* orthorhombic In₃Cu₂NiZr₂Sc (Amm2, no. 38): r²SCAN magnitude of the Zr quadrupole coupling constant 12.5 MHz, highest nuclear quadrupole resonance frequency of zirconium 3.71 MHz, electric field gradient Vzz at Ni 1.84 ×10²¹ V/m², EFG asymmetry (Ni) 0.02, magnitude of the Ni quadrupole coupling constant 7.19 MHz, highest nuclear quadrupole resonance frequency of nickel 3.60 MHz
* monoclinic C₆H₆CuIN₂O (P2₁/c, no. 14): r²SCAN+rVV10 magnitude of the O quadrupole coupling constant 12.7 MHz, highest nuclear quadrupole resonance frequency of oxygen 3.56 MHz, electric field gradient Vzz at I 27.3 ×10²¹ V/m², EFG asymmetry (I) 0.87, magnitude of the I quadrupole coupling constant 454 MHz, highest nuclear quadrupole resonance frequency of iodine 122 MHz
* BeGa2S4 (I-4): r²SCAN magnitude of the S quadrupole coupling constant 18.7 MHz, highest nuclear quadrupole resonance frequency of sulfur 9.61 MHz
* tetragonal PdSr₂Ba₂ (P4/mmm, no. 123): r²SCAN magnitude of the Pd quadrupole coupling constant 38.1 MHz, highest nuclear quadrupole resonance frequency of palladium 11.4 MHz
* Au2NbVS4 (P-6m2): r²SCAN magnitude of the V quadrupole coupling constant 4.95 MHz, highest nuclear quadrupole resonance frequency of vanadium 0.973 MHz
* trigonal MoSc₂Ba₃O₉ (P3̄m1, no. 164): r²SCAN magnitude of the Mo quadrupole coupling constant 0.554 MHz, highest nuclear quadrupole resonance frequency of molybdenum 0.166 MHz
* triclinic C₈H₁₆N₂O₁₂Se₂V₂ (P1̄, no. 2): r²SCAN+rVV10 magnitude of the V quadrupole coupling constant 4.65 MHz, highest nuclear quadrupole resonance frequency of vanadium 0.995 MHz, electric field gradient Vzz at Se -34.3 ×10²¹ V/m², EFG asymmetry (Se) 0.09
* orthorhombic Ga₄Ni₅Ca₂ (Fmmm, no. 69): r²SCAN magnitude of the Ga quadrupole coupling constant 37.5 MHz, highest nuclear quadrupole resonance frequency of gallium 19.5 MHz